CaPbS2 (space group R-3m) by PET-OMAD-S (machine-learned potential) => bulk modulus B 57 GPa